With r2SCAN meta-GGA, we obtain for TiMo3 [R-3m, No. 166] (+1.5% biaxial strain in the (11-20) plane) a length of lattice vector c of 2.833 Å, a crystal density of 8.763 g/cm^3, a ⟨d_NN⟩ of 2.698 Å, a shortest Mo–neighbor distance in the first coordination shell of 2.698 Å, a first-shell Mo bond distance (max.) of 2.833 Å and an out-of-plane strain normal to (11-20) of -1.469 %.
With HSE06 hybrid DFT, we obtain for Cu2CdSiSe2Te2 [C2, No. 5] (-1% uniaxial strain along [001]) a computed lowest direct bandgap of 1.385 eV, an E_strained − E_unstrained of 0.383 meV per atom and an axial stress under uniaxial loading (tensile positive) of -0.414 GPa.
With HSE06+D3, we obtain for GeF4 [C2/c, No. 15] (+3% biaxial strain in the (010) plane) a computed lowest direct bandgap of 8.382 eV, an E_strained − E_unstrained of -0.131 meV per atom and a mean in-plane stress σ_∥ (positive = tensile) of 0.424 GPa.
With HSE06 hybrid DFT, we obtain for γ-MoC [P-6m2] (+5.4% shear strain between [0001] and [11-20]) a computed electronic band gap of 0.00 eV. In experiments on unstrained MoC (NaCl type, Fm-3m), the band gap is 0 eV (a metal, no gap).